G0W0@ωB97X-D3(BJ)//ωB97X-D3(BJ) predicts that gaseous SnF(hmds) (name: (bis(trimethylsilyl)amido)fluorotin) (remark: not checked against measurements) has a binding energy of occupied level 8 counted down from the HOMO, degenerate levels counted once of 13.4 eV, a binding energy of occupied level 9 counted down from the HOMO, degenerate levels counted once of 13.5 eV, a binding energy of occupied level 10 counted down from the HOMO, degenerate levels counted once of 13.8 eV, a binding energy of occupied level 11 counted down from the HOMO, degenerate levels counted once of 14.1 eV, a binding energy of occupied level 12 counted down from the HOMO, degenerate levels counted once of 14.3 eV and a binding energy of occupied level 13 counted down from the HOMO, degenerate levels counted once of 14.6 eV.

G0W0@ωB97X-D3(BJ)//ωB97X-D3(BJ) predicts that gaseous GaMe2(hmds) (name: (bis(trimethylsilyl)amido)dimethylgallium) (remark: not checked against measurements) has a binding energy of occupied level 8 counted down from the HOMO, degenerate levels counted once of 13.4 eV, a binding energy of occupied level 9 counted down from the HOMO, degenerate levels counted once of 13.7 eV, a binding energy of occupied level 10 counted down from the HOMO, degenerate levels counted once of 14.1 eV, a binding energy of occupied level 11 counted down from the HOMO, degenerate levels counted once of 14.5 eV, a binding energy of occupied level 12 counted down from the HOMO, degenerate levels counted once of 14.7 eV and a binding energy of occupied level 13 counted down from the HOMO, degenerate levels counted once of 15.2 eV.

G0W0@ωB97X-D3(BJ)//ωB97X-D3(BJ) gives gaseous InCl(NH3) (name: amminechloroindium) (remark: not checked against measurements) a binding energy of occupied level 8 counted down from the HOMO, degenerate levels counted once of 24.2 eV and a binding energy of occupied level 9 counted down from the HOMO, degenerate levels counted once of 28.4 eV.

G0W0@ωB97X-D3(BJ)//ωB97X-D3(BJ) gives gaseous PCl3 (name: phosphorus trichloride) (remark: not checked against measurements) a binding energy of occupied level 8 counted down from the HOMO, degenerate levels counted once of 25.7 eV and a binding energy of occupied level 9 counted down from the HOMO, degenerate levels counted once of 27.6 eV.

G0W0@ωB97X-D3(BJ)//ωB97X-D3(BJ) gives gaseous GaHF2 (name: difluorohydridogallium) (remark: not checked against measurements) a binding energy of occupied level 8 counted down from the HOMO, degenerate levels counted once of 36.0 eV.

G0W0@ωB97X-D3(BJ)//ωB97X-D3(BJ) gives gaseous Zn(SiMe3)2 (name: bis(trimethylsilyl)zinc) (remark: not checked against measurements) a binding energy of occupied level 8 counted down from the HOMO, degenerate levels counted once of 16.3 eV, a binding energy of occupied level 9 counted down from the HOMO, degenerate levels counted once of 16.5 eV, a binding energy of occupied level 10 counted down from the HOMO, degenerate levels counted once of 21.8 eV and a binding energy of occupied level 11 counted down from the HOMO, degenerate levels counted once of 22.6 eV.

G0W0@ωB97X-D3(BJ)//ωB97X-D3(BJ) gives gaseous InMe2(OH) (name: hydroxodimethylindium) (remark: not checked against measurements) a binding energy of occupied level 8 counted down from the HOMO, degenerate levels counted once of 24.1 eV, a binding energy of occupied level 9 counted down from the HOMO, degenerate levels counted once of 24.5 eV and a binding energy of occupied level 10 counted down from the HOMO, degenerate levels counted once of 29.1 eV.

G0W0@ωB97X-D3(BJ)//ωB97X-D3(BJ) gives gaseous ZnEt(NHMe) (name: ethyl(methylamido)zinc) (remark: not checked against measurements) a binding energy of occupied level 8 counted down from the HOMO, degenerate levels counted once of 14.8 eV, a binding energy of occupied level 9 counted down from the HOMO, degenerate levels counted once of 15.2 eV, a binding energy of occupied level 10 counted down from the HOMO, degenerate levels counted once of 16.6 eV, a binding energy of occupied level 11 counted down from the HOMO, degenerate levels counted once of 16.9 eV, a binding energy of occupied level 12 counted down from the HOMO, degenerate levels counted once of 20.0 eV and a binding energy of occupied level 13 counted down from the HOMO, degenerate levels counted once of 21.1 eV.